DFT results

Within r2SCAN, the F_N defect in δ-tungsten mononitride (space group P-6m2, No. 187) (25% F-doped) (remark: doubtful: the result may have an error that comes from the set-up or the analysis) is found to have a mean distance from the doped site to its 6 nearest neighbours of 2.391 Å.
Within r2SCAN, Sb substituting for W (site 2 of 3) in V2W3N5 (space group Cm) (1 in 9) is found to have a mean distance from the doped site to its 6 nearest neighbours of 2.720 Å and a change in volume per atom of 9.051 %.
The Ge_Ga defect in Ba2GaSn6 (space group Fm-3m, No. 225) (1 out of 4) was studied in r2SCAN (remark: doubtful: the k-mesh, or the interpolation on it, may be too coarse), where its mean distance from the doped site to its 6 nearest neighbours equals 3.014 Å and its change in volume per atom equals -0.326 %.
Within r2SCAN, the Bi_Si defect in magnesium metasilicate post-perovskite (25% Bi-doped) is found to have a mean distance from the doped site to its 6 nearest neighbours of 2.366 Å and a change in volume per atom of 28.40 %.
Within r2SCAN, the Ni_Ti defect (6-fold site) in ε-titanium monoxide (1 out of 18) (remark: doubtful: a label or description may not fit the structure that was computed) is found to have a mean distance from the doped site to its 6 nearest neighbours of 2.192 Å.
Pb substituting for Ti (site 2 of 4) in Ti4Cr3N7 (space group I4mm) (25% Pb) was studied in PBEsol (remark: not the ground state), where its mean distance from the doped site to its 6 nearest neighbours equals 2.564 Å and its change in volume per atom equals 18.42 %.
Ni substituting for Fe in Ba2FeTaO6 (space group Fm-3m) (1 in 4) was studied in r2SCAN (remark: not the ground state; doubtful: the k-mesh, or the interpolation on it, may be too coarse), where its mean distance from the doped site to its 6 nearest neighbours equals 2.046 Å.
Within r2SCAN, the Sr_Ba defect (6-fold site) in Ba4RhO6 (space group I4/mmm, No. 139) (1 out of 12) (remark: doubtful: the cell, or its vacuum, may be too small for this result) is found to have a mean distance from the doped site to its 6 nearest neighbours of 2.674 Å.
Within r2SCAN, the Au_Ni defect in Ra2IrNiO6 (space group Fm-3m, No. 225) (1 out of 4) (remark: doubtful: the cell's symmetry or starting geometry may have kept it from a lower structure) is found to have a mean distance from the doped site to its 6 nearest neighbours of 2.196 Å.
Within r2SCAN, the Sb_Te defect (site 3 of 3) in ordered PbSe0.5Te0.5 (space group Pm, No. 6) (1 out of 6) (remark: doubtful: the cells may differ in a second way, such as a distortion that only some of them made, so their differences needn't come from the stated change) is found to have a mean distance from the doped site to its 6 nearest neighbours of 3.147 Å and a change in volume per atom of -1.696 %.
Within PBEsol, the Sn_Cr defect (site 2 of 4) in Cr2WMoN4 (space group P3m1, No. 156) (25% Sn-doped) (remark: doubtful) is found to have a mean distance from the doped site to its 6 nearest neighbours of 2.647 Å and a change in volume per atom of 11.95 %.
P substituting for C (next to 6 Ta) in Ta4VC5 (space group I4/mmm) (1 in 25) was studied in r2SCAN (remark: doubtful: the cells may differ in a second way, such as a distortion that only some of them made, so their differences needn't come from the stated change), where its mean distance from the doped site to its 6 nearest neighbours equals 2.425 Å.
Within r2SCAN, the In_Sn defect (site 3 of 3) in Sn5BiSe6 (space group C2/m, No. 12) (1 out of 20) is found to have a mean distance from the doped site to its 6 nearest neighbours of 3.135 Å.
The Si_Sn defect (next to 1 Bi and 5 Sb) in Sn5BiSb4 (space group Fmmm, No. 69) (1 out of 15) was studied in r2SCAN (remark: doubtful: the cell, or its vacuum, may be too small for this result), where its mean distance from the doped site to its 6 nearest neighbours equals 2.951 Å.
Within PBEsol, the B_Ga defect (6-fold site) in InGa3Al2Sb6 (space group P2, No. 3) (1 out of 12) is found to have a mean distance from the doped site to its 6 nearest neighbours of 2.669 Å and a change in volume per atom of -0.525 %.
Within r2SCAN, the Sb_In defect in NaCl-type indium monotelluride (6.25% Sb-doped) (remark: doubtful: the k-mesh, or the interpolation on it, may be too coarse) is found to have a mean distance from the doped site to its 6 nearest neighbours of 3.126 Å and a change in volume per atom of 0.613 %.
Within r2SCAN, the Se_I defect (next to 2 Ga, 3 K and 1 Na) in K2NaGaI4 (space group P2/m, No. 10) (25% Se-doped) is found to have a mean distance from the doped site to its 6 nearest neighbours of 3.194 Å and a change in volume per atom of -2.743 %.
The Bi_Sb defect in copper(I) hexafluoroantimonate (CuSbF6) (space group Fm-3m, No. 225) (1 out of 4) was studied in r2SCAN, where its mean distance from the doped site to its 6 nearest neighbours equals 2.265 Å.
Within r2SCAN, the Ge_Sn defect (site 2 of 2) in AgSn4Sb5 (space group I4/mmm, No. 139) (1 out of 20) is found to have a mean distance from the doped site to its 6 nearest neighbours of 2.922 Å.
As substituting for Li in ferroelectric LiTaO3 (space group R3c) (1 in 8) was studied in r2SCAN (remark: doubtful: a label or description may not fit the structure that was computed), where its mean distance from the doped site to its 6 nearest neighbours equals 2.453 Å.
V substituting for Mg in MgAl2O4 (space group Cmcm) (1 in 10) was studied in HSE06 (remark: doubtful: the result may have an error that comes from the set-up or the analysis), where its mean distance from the doped site to its 6 nearest neighbours equals 2.158 Å.
The Ca_K defect in KAg2AlF6 (space group R-3, No. 148) (1 out of 4) was studied in PBEsol, where its mean distance from the doped site to its 6 nearest neighbours equals 2.261 Å and its change in volume per atom equals -3.059 %.
The Na_Hf defect in tetragonal perovskite strontium hafnate (1 out of 6) was studied in r2SCAN, where its mean distance from the doped site to its 6 nearest neighbours equals 2.422 Å and its change in volume per atom equals 1.405 %.
The Nb_Ta defect in TaSnPtS6 (space group P1, No. 1) (1 out of 4) was studied in r2SCAN+rVV10 (remark: doubtful: the cells may differ in a second way, such as a distortion that only some of them made, so their differences needn't come from the stated change), where its mean distance from the doped site to its 6 nearest neighbours equals 2.523 Å and its change in volume per atom equals -0.403 %.